Calculated properties

the first transition state in the aqueous cleavage of the Si-C bond of Si(OH)3-CH2SiH3 (a cluster model of SiC or SiCO) by acid hydrolysis with H3O⁺, 2 further explicit waters, etchant at 1 mol/L, dissociative path; at this point: H transfer / ωB97M-V/SMD//B3LYP-D4 / Si(central)–C(leaving) Wiberg index 0.54 / net atomic charge of the silicon centre from intrinsic atomic orbitals 1.91 e / net atomic charge of the leaving C from IAO population analysis -1.14 e